First-principles data

[GGA-PBE] LiTaO3 (space group Cmcm) (remark: without LO-TO splitting): ω_max(Γ) = 860 cm^-1
[GGA-PBEsol] TiW2CN2 (space group P3m1), under 2 GPa: near-Fermi-level density of states (DOS, window half-width ≈ 0.4 eV) = 0.487 states/eV per atom